DFT results

optB88-vdW run on (110) Rh4TiZr3 surface (#123), 11.0 Å slab (remark: doubtful: it includes the strain energy of another functional's geometry) finished: specific surface energy = 1.74 J/m²
GGA-PBEsol run on (11-20) Cu2MgCaP2 surface (#164), 3.9 Å slab finished: specific surface energy = 1.05 J/m²
r²SCAN run on (100) Ni4Pt4Co surface (#139), 15.8 Å slab finished: specific surface energy = 2.20 J/m²
GGA-PBEsol run on (010) Sn2CaRb2Se4 surface (#12), 6.2 Å slab (remark: doubtful: the cell's symmetry or starting geometry may have kept it from a lower structure) finished: specific surface energy = 0.39 J/m²